Task: estimate the transition-state theory on rev-vdW-DF2//r2SCAN+rVV10 result for the etch step (*O)SiF3 + CF2(g) → SiF3-CF2-*O (CF2 inserting into the Si-O back bond; once the site has reacted with 2 HF) on amorphous SiO$_2$ (4.1 OH/nm²) (at a site where one Si atom starts bonded to F at 1.56, F at 1.57, F at 1.57, O at 1.60 Å, 1.45 nm² cell) (remark: r2SCAN+rVV10 missed its lab check on barriers; one patch of a glass that a learned potential made; one site of one small amorphous model; the surface is metastable, as it has a lower form).
Answer: log10 of the rate of crossing the barrier in s⁻¹ (from the gas at 1 Torr, per free site, 25 °C) -5.1, log10 of the rate of crossing the barrier in s⁻¹ (from the gas at 1 Torr, per free site, 250 °C) -2.6, log10 of the rate of crossing the barrier in s⁻¹ (from the gas at 1 Torr, per free site, 600 °C) -1.2, log10 of the rate constant of crossing the barrier in s⁻¹ (from the adsorbed state, 25 °C) -0.1, log10 of the rate constant of crossing the barrier in s⁻¹ (from the adsorbed state, 250 °C) 4.5 and log10 of the rate constant of crossing the barrier in s⁻¹ (from the adsorbed state, 600 °C) 6.9

Q: What does transition-state theory on HSE06-D3(BJ)//r2SCAN+rVV10 give for the etch step (*Ge)2(*SiH)SiH + HCl(g) → (*Ge)2SiHCl + *SiH2 (HCl breaking the Si-Si dimer bond; Ge in place of two of the site's Si neighbours) on Si(100)-(2×1) surface with every surface dimer terminated by one H per atom (1.18 nm² cell) (remark: r2SCAN+rVV10 missed its lab check on barriers)?
A: The log10 of the rate of crossing the barrier in s⁻¹ (from the gas at 1 Torr, per free site, 25 °C) is -17.6, the log10 of the rate of crossing the barrier in s⁻¹ (from the gas at 1 Torr, per free site, 250 °C) is -8.7, the log10 of the rate of crossing the barrier in s⁻¹ (from the gas at 1 Torr, per free site, 600 °C) is -3.9, the log10 of the rate constant of crossing the barrier in s⁻¹ (from the adsorbed state, 25 °C) is -11.5 and the log10 of the rate constant of crossing the barrier in s⁻¹ (from the adsorbed state, 250 °C) is -1.7.

Task: estimate the transition-state theory on RPBE//r2SCAN+rVV10 result for the etch step (*Ge)GeF3 + HF(g) → *GeH + GeF4(g) (HF breaking the last Ge-Ge back bond; once the site has reacted with 2 HF) on Si$_{0.5}$Ge$_{0.5}$(100)-(2×1) with one H per dimer atom (1.22 nm² cell) (remark: r2SCAN+rVV10 missed its lab check on barriers; a lower path may exist; one random arrangement of the alloy).
Answer: log10 of the rate of crossing the barrier in s⁻¹ (from the gas at 1 Torr, per free site, 25 °C) -31.6, log10 of the rate of crossing the barrier in s⁻¹ (from the gas at 1 Torr, per free site, 250 °C) -16.9 and log10 of the rate of crossing the barrier in s⁻¹ (from the gas at 1 Torr, per free site, 600 °C) -9.0

Q: What does transition-state theory on rev-vdW-DF2//r2SCAN+rVV10 give for the etch step (*Ge)2(*GeH)GeF + HCl(g) → (*Ge)(*GeH)GeClF + *GeH (HCl breaking the Ge-Ge back bond) on (100) germanium with a 2×1 dimer reconstruction and every dimer atom singly H-terminated (1.28 nm² cell) (remark: r2SCAN+rVV10 missed its lab check on barriers)?
A: The log10 of the rate of crossing the barrier in s⁻¹ (from the gas at 1 Torr, per free site, 25 °C) is -13.8, the log10 of the rate of crossing the barrier in s⁻¹ (from the gas at 1 Torr, per free site, 250 °C) is -6.6, the log10 of the rate of crossing the barrier in s⁻¹ (from the gas at 1 Torr, per free site, 600 °C) is -2.6, the log10 of the rate constant of crossing the barrier in s⁻¹ (from the adsorbed state, 25 °C) is -10.2, the log10 of the rate constant of crossing the barrier in s⁻¹ (from the adsorbed state, 250 °C) is -0.5 and the log10 of the rate constant of crossing the barrier in s⁻¹ (from the adsorbed state, 600 °C) is 4.8.